According to HSE06+D3(BJ), interstitial O near the interface of amorphous HfO2 on monolayer WS2 (3.7 Å into the amorphous HfO2 from interface 2, bonded to 2 Hf at charge 0, bonded to 4 Hf at charge -2) (remark: one site in one model; a metastable level; includes a wider rearrangement of the stack; its depth differs with its charge; this method missed its lab check; includes rebonding) has a frozen-geometry -1 → -2 transition level above the valence-band top of monolayer WS2 of 2.34 eV, a lattice relaxation energy following the vertical -1 → -2 transition of 2.24 eV and a mass-weighted structural difference between the equilibrium geometries in charge states -1 and -2 of 11.0 amu^½ Å.